Calculated properties

With r2SCAN+DMFT at 600 K with a fixed double counting, paramagnetic, we obtain for Ni3Pd13Te2 [C2/m] (double counting: fixed, bands: r2scan, kelvin: 600) a DMFT gap in the paramagnetic phase of 0.0 eV, a maximum persistent local magnetic moment along one axis in the paramagnetic state (DMFT) of 0.65 μ_B and a largest single-axis instantaneous local moment from dynamical mean-field theory of 1.06 μ_B.
Calculations on the (102) face of Ag2ZnSn [P4/mmm] with r2SCAN+rVV10 yield a surface energy γ of 0.77 J/m^2.
With r2SCAN, we obtain for Sr2SnWO6 [P-1] a mass density of 6.17 g/cm³, an E_hull (compound itself excluded from the hull) of 96 meV atom⁻¹ and a cohesive energy (E_coh) of 5.77 eV atom⁻¹.
With r2SCAN, we obtain for Cs4(CN)I3 [R3m] a formation energy of -1.29 eV atom⁻¹.
Calculations on FeBr2 [Pnnm] with a study of an altermagnet's splitting in HSE06 (with r2SCAN+rVV10's k-mesh correction) (remark: from a coarse k-mesh) yield an average altermagnetic spin splitting (HSE06) of 0.083 eV.
With r2SCAN, we obtain for V4Fe3Si [Fmm2] (no spin) a mass density of 6.80 g/cm³, a cohesive energy (E_coh) of 4.57 eV atom⁻¹ and a Fermi-level density of states of 0.743 per eV per atom.
Calculations on the (10-10) face of Lu2Fe3Co4B3 [P6/mmm] with r2SCAN yield a surface energy γ of 2.47 J/m^2.
With r2SCAN, we obtain for Ca3Zr4As3 [P2_1/m] a volume of 24.8 Å³ per atom.
With r2SCAN+rVV10, we obtain for InC2 [P4_2/mmc] a volume of 21.0 Å³ per atom.
Calculations on Ca2Cu3Mn3Tc8O24 [Pm-3] with r2SCAN+U yield a magnetisation μ₀M with spins free to rotate of 0.23 T and a stabilisation of the most favourable collinear or non-collinear magnetic structure with respect to FM of 188 meV per magnetic atom.
Calculations on Ni2Cr2Se5 [C2/m] with r2SCAN+rVV10 yield a volume of 18.1 Å³ per atom.
In experiments on Bi2O3 (phase not stated), the band gap is 2.8 eV (300 K, direct). With r2SCANh, we obtain for Bi2O3 [I2_13] a calculated E_g of 2.84 eV.
Calculations on LiFeGe [P2_1/m] (element: Fe) with r2SCAN yield a maximum isomer shift difference Δδ between ⁵⁷Fe sites of 0.00 mm/s and a ⁵⁷Fe quadrupole splitting of 0.72 mm/s.
With r2SCAN, we obtain for HfSi2N4 [C2/c] a volume of 11.3 Å³ per atom.
With r2SCAN+U, we obtain for Cr2OsO6 [P42/mnm] a mass density of 7.09 g/cm³ and an E_hull (compound itself excluded from the hull) of -21 meV atom⁻¹.
Calculations on the (120) face of KTlBr4 [P2_12_12_1] with r2SCAN+rVV10 yield a surface energy γ of 0.24 J/m^2.